| Formula | Space group | Case | Method | Calculated energy gap [eV] |
|---|---|---|---|---|
| Si4AsN3O2 | Cc | P1 order with 31% unlike pairs | PBEsol | 3.2 |